According to r²SCAN, Sn5O(AsO4)6 (R-3) has a ρ of 4.10 g/cm³, an energy relative to competing phases of 66 meV per atom and a cohesive energy of 4.36 eV atom⁻¹.
At the r²SCAN level, MoHg7As7P6 (R3) shows a ρ of 6.76 g/cm³, an energy relative to competing phases of 216 meV per atom and a cohesive energy of 2.23 eV atom⁻¹.
At the r2SCAN+rVV10 level, Nd2ThAs3 (Immm) shows a ρ of 7.63 g/cm³, an energy relative to competing phases of -2 meV per atom and an electronic density of states at the Fermi level N(EF) of 0.29 per eV per atom.
According to r2SCAN+rVV10, MoZn15 (P-6m2) has a ρ of 7.97 g/cm³, an energy relative to competing phases of 48 meV per atom, a cohesive energy of 1.93 eV atom⁻¹ and an electronic density of states at the Fermi level N(EF) of 0.44 per eV per atom.